{"formula": "Ni₂Pd₈Fe", "sg": "C2/m", "xc": "HSE", "net magnetization [μ_B/atom]": 0.76}
{"formula": "RhMnTiHf", "sg": "P4mm", "xc": "GGA-PBEsol", "density of electronic states g(E) within roughly 0.4 eV on either side of the Fermi level [states/eV per atom]": 0.443}
{"formula": "RuCo₃Sc₄C₈", "sg": "I4̄2m", "xc": "SevenNet-0 (machine-learned potential)", "enthalpy of formation [eV/atom]": -0.38}
{"formula": "IrSr₃LiO₆", "sg": "R3̄c", "case": "Ru-for-Ir substitution, 1-in-4 replacement", "xc": "GGA-PBEsol", "density of electronic states g(E) within roughly 0.4 eV on either side of the Fermi level [states/eV per atom]": 0.345, "spin polarisation of the electronic states near the Fermi level [%]": -40.41, "net spin magnetic moment per cell [μB]": 8.98, "largest atomic spin magnetic moment [μB]": 1.565}
{"formula": "post-perovskite MgGeO₃", "sg": "Cmcm", "case": "Mn-for-Ge substitution, 1-in-6 replacement", "xc": "PBEsol+DMFT", "largest paramagnetic-state d-shell local moment at long times [μB]": 2.979, "instantaneous d-shell moment (maximum over sites) [μB]": 3.176}
{"formula": "BiScS₂", "sg": "C2/c", "case": "(010) surface, 7.3 Å thin film", "xc": "PET-OMat-S (machine-learned potential)", "surface formation energy [J/m²]": 0.40}
{"formula": "2H-MoSSe", "sg": "P6₃mc", "case": "sheet, 2-layer stack", "xc": "DFT-LDA", "remark": "doubtful", "E_vac − E_CBM [eV]": 5.31}
{"formula": "SbVO₄", "sg": "I4₁md", "case": "neutral vanadium-on-Sb antisite defect, vs. pure elements, 24 atoms/cell", "xc": "r²SCAN", "defect formation energy [eV]": -3.08}
{"formula": "Ga₂CoTaZr₅", "sg": "Ama2", "case": "distant pair", "xc": "r²SCAN", "density of electronic states g(E) within roughly 0.4 eV on either side of the Fermi level [states/eV per atom]": 0.949, "pair interaction energy E_int (negative values indicate attraction) [eV]": 0.016}
{"formula": "CuRh₂Ge", "sg": "Fm3̄m", "case": "neutral missing Ge atom, 32-site supercell", "xc": "r²SCAN", "density of electronic states g(E) within roughly 0.4 eV on either side of the Fermi level [states/eV per atom]": 0.758}
{"formula": "FeCa₆N₅", "sg": "P6₃/mcm", "xc": "r²SCAN", "remark": "doubtful: the cells may differ in a second way, such as a distortion that only some of them made, so their differences needn't come from the stated change", "density of electronic states g(E) within roughly 0.4 eV on either side of the Fermi level [states/eV per atom]": 0.197}
{"formula": "TiV3In2C2", "sg": "P3m1", "case": "neutral V vacancy (site 1 of 3), 32-atom cell, from the pure elements", "xc": "DFT-LDA", "remark": "doubtful: it includes the strain energy of another functional's geometry", "defect formation energy [eV]": 3.46}
{"formula": "GaB₂P₃", "sg": "Imm2", "case": "(100) surface, 10.1 Å thin film", "xc": "N12", "E_vac − E_CBM [eV]": 4.48}
{"formula": "Sn2TiO4", "sg": "P42/mbc", "case": "Ta substituting for Sn, 1 in 8", "xc": "DFT-LDA", "remark": "doubtful: it includes the strain energy of another functional's geometry", "substitution energy [eV]": 0.49}
{"formula": "PbIr₄Ge₃", "sg": "Pm", "xc": "GGA-PBEsol", "density of electronic states g(E) within roughly 0.4 eV on either side of the Fermi level [states/eV per atom]": 0.465}
{"formula": "CuSO4", "case": "neutral O vacancy (2-fold site) in a sheet, 24-atom cell", "xc": "GGA-PBEsol", "remark": "doubtful", "net spin magnetic moment per cell [μB]": 4}
{"formula": "Pt₁₀MoTa₅", "sg": "Immm", "xc": "r2SCAN+rVV10+SOC", "remark": "doubtful: it includes the strain energy of another functional's geometry", "enthalpy of formation [eV/atom]": -0.61}
{"formula": "MgAl2GeN4", "sg": "Pm", "case": "neutral Mg-on-Ge antisite, 32-atom cell, from the pure elements", "xc": "r²SCAN", "defect formation energy [eV]": 2.20}
{"formula": "TaLaSrBaO₆", "sg": "Cm", "xc": "DFT-LDA", "average electron effective mass [mₑ]": 0.84}
{"formula": "KLiS", "sg": "P4/nmm", "case": "(100) surface, 12.8 Å film", "xc": "HISS", "calculated E_gap [eV]": 3.73}
{"formula": "ordered Cu₂GeTe₂.₅Se₀.₅", "sg": "P1", "xc": "MACE-MPA-0 (machine-learned potential)", "enthalpy of formation [eV/atom]": -0.14}
{"formula": "AlSiS₃", "sg": "P3̄1m", "xc": "BEEF-vdW", "average volume per atom [Å^3/atom]": 19.6}
{"formula": "Hg₂Ba", "sg": "Imma", "case": "Au-for-Hg substitution, 1-in-16 replacement", "xc": "PET-OMAD-S (machine-learned potential)", "substitution energy [eV]": 0.16}
{"formula": "B2 AlRu", "sg": "Pm3̄m", "case": "Mg-for-Ru substitution, 1-in-32 replacement", "xc": "HSE", "density of electronic states g(E) within roughly 0.4 eV on either side of the Fermi level [states/eV per atom]": 0.549}
{"formula": "TiCo5Al4", "sg": "P4/mmm", "case": "(101) surface, 5.6 Å film", "xc": "r²SCAN", "remark": "doubtful", "surface formation energy [J/m²]": 2.65}
{"formula": "Zn₂SrGeSi", "sg": "I4mm", "case": "(100) surface, 4.3 Å thin film", "xc": "r²SCAN", "workfunction [eV]": 3.36}
{"formula": "monazite-type SrSeO₄", "case": "(001) surface, 6.9 Å thin film", "xc": "HSE12s", "ionization energy [eV]": 9.07}
{"formula": "InGaP2", "sg": "P1", "case": "Si substituting for Ga (site 2 of 2), 1 in 8", "xc": "r²SCAN", "substitution energy [eV]": 1.66}
{"formula": "SnSi₂Ge₃", "sg": "C2/m", "case": "(110) surface, 7.9 Å film with H-terminated surfaces", "xc": "GGA-PBEsol", "ionization energy [eV]": 4.50}
{"formula": "AgYMg₂", "sg": "Cmcm", "case": "Sc-for-Y substitution, 1-in-8 replacement", "xc": "HSE", "substitution energy [eV]": 0.46}
{"formula": "Mo3Al2C", "sg": "P4132", "case": "(001) surface, 6.8 Å film", "xc": "HSE", "workfunction [eV]": 4.32}
{"formula": "ordered W₀.₇₅Mo₀.₂₅Se₁.₅Te₀.₅", "sg": "Imm2", "case": "neutral Mo-on-Te antisite defect, 24-site supercell", "xc": "TM", "net spin magnetic moment per cell [μB]": 2.001, "largest atomic spin magnetic moment [μB]": 1.470}